Calculated properties

crystal; symmetry; system; functional; result
rutile-type zirconia; -; +2.4% biaxial strain in the (001) plane; PET-MAD-S 1.6 (machine-learned potential); frequency of the lowest Γ-point optical mode (negative values denote imaginary frequencies) 125.1 1/cm
GdAgGe; P-62m, No. 189; +1.6% biaxial strain in the (0001) plane; GGA-PBEsol; "electronic DOS in a window of about ±0.2 eV centered on the Fermi energy 0.158 states/eV per atom; electron spin polarization in an energy window around EF -1.64 %; highest spin moment of any atom 6.809 Bohr magnetons; strain energy Es 4.139 meV per atom; mean biaxial stress (tension positive) 2.011 GPa"
KScTi2O6; P4/mmm; -; GGA-PBE; "D_calc 3.960 g cm⁻³; mean NN distance 2.075 angstrom; lattice parameter a 3.880 angstrom; c lattice constant 7.683 angstrom; average distance from the Sc site to its 12 nearest neighbors 2.603 angstrom"
cadmium iodide; -; ultrathin sheet, -0.8% biaxial strain in its plane; GGA-PBEsol; "strain energy Es 0.785 meV per atom; mean in-plane 2D stress (positive = tensile) -0.296 N/m"
LiZnN; F-43m; -; GGA-PBEsol; frequency of the lowest Γ-point optical mode (negative values denote imaginary frequencies) 340.6 1/cm
MoRuN2; P3m1, No. 156; at 5 GPa; PET-OMAD-S (machine-learned potential); cell volume per atom 9.7 Å³/atom
cobalt(II) selenide; P63/mmc, No. 194; at 3 GPa; r²SCAN; calculated E_gap 0.00 eV
Cu4CdZnSn2S8; P-42m; -1% biaxial strain in the (001) plane; GGA-PBEsol; cell volume per atom 20.0 Å³/atom